DFT results

At the r2SCAN level, BeC$_4$HgN$_4$S$_4$ (No. 82) shows a calculated density of 2.708 g/cm3, a mean NN distance of 1.437 Å, a lattice constant a of 10.62 Å and an average of the 4 shortest interatomic distances from the Be site of 1.683 Å.